Simulation summary

Task: estimate the DD-r2SCANH result for BaS [Pm-3m, #221] (at 6 GPa).
Answer: computed minimum direct band gap 2.590 eV
Experimentally, BaS (NaCl type, Fm-3m) at ambient pressure has a smallest direct gap of 3.94 eV (single crystal, 2 K, direct gap at X point).

Task: estimate the r2SCAN+rVV10 result for C<sub>2</sub>H<sub>4</sub>N<sub>2</sub>NiS<sub>4</sub> [P2<sub>1</sub>/c, #14].
Answer: computed minimum direct band gap 1.478 eV

Q: What does r²SCAN give for LuSF [R-3m] (+3.38% shear strain between [0001] and [11-20])?
A: The static k value is 13.6.

Q: What does r²SCAN give for Cr<sub>3</sub>Fe<sub>3</sub>Ge<sub>2</sub> [R32, #155]?
A: The density of electronic states g(E) within roughly 0.2 eV on either side of the Fermi level is 0.729 states/eV per atom, the near-E<sub>F</sub> spin polarization is -2.82 % and the highest spin moment of any atom is 2.126 μB.